First-principles data

Cu (111) on a Ca-ended orthorhombic perovskite-structured CaSnO₃ (010) substrate by r²SCAN+rVV10 (remark: this method failed a lab check: a work of adhesion's change between two substrates) → work of separation 0.900 J/m², work of adhesion (at most twice the metal's surface energy) 0.897 J/m², contact angle 121 degrees
ScAl₃ (110) [Pm-3m]/YGa₂ (10-11) [P6/mmm], coincidence cell 2 by r²SCAN+rVV10 → work of separation 2.13 J/m², shortest distance across 2.56 Å, contact potential -0.688 eV
YF₃ (111) [Pnma]/TlBiS₂ (10-11) [R-3m] by r²SCAN+rVV10 → work of separation 0.609 J/m², shortest distance across 2.57 Å, interface dipole 0.349 eV
NdHg (111) [Pm-3m]/GaPO₄ (0001) [P3₁21] by r²SCAN+rVV10 (remark: this method failed a lab check: work of separation) → work of separation 2.93 J/m²